DFT results

With DFT (r2SCAN), we obtain for BiSb7O14 [P1] (remark: doubtful: the cell and its end members may not have kept one structure) an excess enthalpy over a mechanical mixture of P-1 Bi4O7 and P-1 Sb4O7 of -31.81 meV atom⁻¹. Calculations on Bi3Sb5O14 [P1] with DFT (r2SCAN) (remark: doubtful: the cell and its end members may not have kept one structure) yield an excess enthalpy over a mechanical mixture of P-1 Bi4O7 and P-1 Sb4O7 of 25.23 meV atom⁻¹.